DFT results

Q: What does rVV10 give for C4H12Br4CuN2 (C2/c) (at 6 GPa) (remark: without LO-TO splitting)?
A: The top zone-centre optical mode is 3143 1/cm.

Q: What does PET-OMAD-S (machine-learned potential) give for BaAgIn6 (P4/mmm) (remark: without LO-TO splitting)?
A: The top zone-centre optical mode is 174 1/cm.

Task: estimate the SevenNet-0 (machine-learned potential) result for lanthanum nickel gold germanide (La2NiAuGe4) (No. 38) (remark: without LO-TO splitting).
Answer: top zone-centre optical mode 243 1/cm

Q: What does r2SCAN give for cadmium tin selenide (CdSn4Se5) (No. 87) (remark: without LO-TO splitting)?
A: The top zone-centre optical mode is 139 1/cm.